| Formula | System | Method | Remark | Nearest-neighbour distance from adsorbate Ti to surface Ti [Å] | d$_{min}$(Ti–Al), adsorbate Ti to surface Al [Å] | d$_{min}$(F–Al), adsorbate F to surface Al [Å] | Longest Ti-F bond length in the adsorbate [Å] |
|---|---|---|---|---|---|---|---|
| TiF4 adsorbed on Al-terminated γ-TiAl(110) precovered with 3.7 CH3CH(CH2)CH3 per nm² | 1.37 nm² cell | rev-vdW-DF2 | the surface itself rearranges; may include a further rebuilding of the surface | 2.64 | 2.79 | 1.85 | 1.99 |